DFT results

At the HSE06 level, the neutral vanadium vacancy in scheelite ScVO₄ (24-atom cell, from the pure elements) (remark: doubtful: it includes the strain energy of another functional's geometry) shows a defect formation energy of 16.34 eV.